Compound & Space group & System & Theory & Result \\
\hline
Zr2Ni6Zn & C2/m & - & DFT-r2SCAN & elastic constant C$_{46}$ 9.1 GPa \\
NbMn$_{2}$Ni$_{9}$ & P4/mmm & - & DFT-r2SCAN & interband ε$_{2}$ at 0.5 eV 57; interband ε$_{2}$ at 0.75 eV 69; interband ε$_{2}$ at 1 eV 58; interband ε$_{2}$ at 1.25 eV 39; interband ε$_{2}$ at 1.5 eV 37; interband ε$_{2}$ at 2 eV 33 \\
Mg$_{2}$TiPd$_{3}$ & P4/mmm & - & DFT-r2SCAN & 3d-projected local density of states at the Fermi level per eV per titanium atom 1.81; 4d-projected local density of states at the Fermi level per eV per palladium atom 0.29 \\
BaAtF & P4/nmm & - & r2SCAN+rVV10 & average Bader volume per Ba atom 25.7 Å³; average Bader volume per At atom 50.0 Å³; average Bader volume per F atom 14.8 Å³ \\
Y$_{2}$SnN & R$\bar{3}$m & - & DFT-r2SCAN & interband ε$_{2}$ at 0.5 eV 36; interband ε$_{2}$ at 0.75 eV 30; interband ε$_{2}$ at 1 eV 26; interband ε$_{2}$ at 1.25 eV 23; interband ε$_{2}$ at 1.5 eV 17; interband ε$_{2}$ at 2 eV 13 \\
MgSnMoO$_{6}$ & P4$_{2}$nm & - & DFT-r2SCAN & band gap pressure coefficient -4.9 meV/GPa; theoretical band gap volume deformation potential 0.84 eV; theoretical change in the smallest direct energy gap per unit volumetric strain 0.84 eV; bulk modulus 171 GPa \\
CeRePO & P4/nmm & - & DFT-HSE06 & largest absolute integrated magnetization in any Ce atomic sphere 0.89 Bohr magnetons \\
NpTa$_{2}$N$_{4}$ & Cmcm & - & DFT-r2SCAN & total DOS at the Fermi energy calculated with SOC 0.13 per eV per atom \\
Ca$_{3}$Ni$_{2}$Si$_{7}$ & Cmmm & - & DFT-r2SCAN & 3d-projected local density of states at the Fermi level per eV per calcium atom 0.33; 3d-projected local density of states at the Fermi level per eV per nickel atom 0.41; 3p-projected local density of states at the Fermi level per eV per silicon atom 0.38 \\
HfTiIn2 & P4/mmm & - & DFT-r2SCAN & d ln M/d ln V 2.65; bulk modulus 101 GPa \\
KCr2Cl6 & P-31m & - & r2SCAN+U+rVV10 & energy separation between the spin-up and spin-down valence band maxima 2.79 eV; width of the fully spin-polarized energy window above the CBM 2.16 eV \\
Ti$_{6}$RhGe$_{2}$ & P$\bar{6}$2m & - & DFT-r2SCAN & net magnetization 0.00 μB/atom \\
Cs3Ce2ScS6 & C2/m & - & r2SCAN+rVV10 shifted to the HSE06 gap & long-wavelength refractive index 2.05; electronic part of the relative permittivity (ε$_{el}$) 4.21; index of refraction at 589 nm 2.11; birefringence in the long-wavelength limit 0.068; birefringence (λ = 589 nm) 0.083; threshold energy for direct absorption of 1 per micrometer 2.76 eV \\
Ag$_{8}$InSn$_{2}$ & C2/m & - & DFT-r2SCAN & Sn 5s orbital occupancy per atom 1.7; occupied Sn 5s band centre relative to E$_{F}$ -7.46 eV; Sn 5p orbital occupancy per atom 3.1; occupied Sn 5p band centre relative to E$_{F}$ -3.04 eV \\
Ba$_{2}$CdUS$_{5}$ & Cmc2$_{1}$ & - & r2SCAN+rVV10 & VBM-referenced center of mass of the occupied U 5f partial DOS -1.10 eV; S 3p orbital occupancy per atom 5.0; VBM-referenced center of mass of the occupied S 3p partial DOS -2.83 eV \\
ScPtSi$_{3}$ & P2/m & - & DFT-r2SCAN & E$_{form}$ -0.70 eV per atom \\
Ba$_{2}$SnBi$_{4}$ & I4/mmm & 119Sn Mössbauer effect & r2SCAN+rVV10 & Sn isomer shift δ (vs. CaSnO$_{3}$ or SnO$_{2}$) 2.88 mm/s; ΔE$_{Q}$(Sn) -1.54 mm/s; tin electric field gradient (V$_{zz}$) 18.5 ×10²¹ V/m²; quadrupole asymmetry parameter for tin 0.00 \\
Hf$_{6}$NiTe$_{2}$ & P$\bar{6}$2m & - & DFT-r2SCAN & total DOS at the Fermi energy calculated with SOC 0.46 per eV per atom \\
Y$_{5}$Fe$_{2}$Se$_{2}$ & Cmcm & - & DFT-r2SCAN & net magnetization 0.00 μB/atom \\
BaAu$_{4}$In$_{2}$Ga & R$\bar{3}$m & - & DFT-r2SCAN & ⟨q$_{Bader}$⟩(Ba) 1.33 e; ⟨q$_{Bader}$⟩(Au) -0.78 e; ⟨q$_{Bader}$⟩(In) 0.58 e; ⟨q$_{Bader}$⟩(Ga) 0.64 e \\
LaNiCuIn$_{5}$ & Imm2 & - & DFT-r2SCAN & average Bader volume per La atom 25.5 Å³; average Bader volume per Ni atom 17.0 Å³; average Bader volume per Cu atom 17.5 Å³; average Bader volume per In atom 22.9 Å³ \\
Zr$_{2}$Sb$_{2}$S$_{7}$ & Imm2 & - & r2SCAN+rVV10 & E$_{form}$ -1.04 eV per atom \\
Fe2Pd3Pt4 & C2/m & - & DFT-r2SCAN & plasma energy ħω_p 4.18 eV; rms band velocity at the Fermi level 3.71 ×10⁵ m/s; product of resistivity and mean free path 13.0 ×10⁻¹⁶ Ω m²; ħω_p,min 3.93 eV; maximum plasma frequency 4.40 eV; resistivity–mean free path product along the best axis 12.3 ×10⁻¹⁶ Ω m² \\
BaLaAuTe$_{2}$Se & Cmcm & - & r2SCAN+rVV10 & Ba 5p orbital occupancy per atom 6.0; VBM-referenced center of mass of the occupied Ba 5p partial DOS -13.31 eV; La 5d orbital occupancy per atom 1.9; La 4f orbital occupancy per atom 0.2; VBM-referenced center of mass of the occupied La 4f partial DOS -1.32 eV; Au 5d orbital occupancy per atom 9.7 \\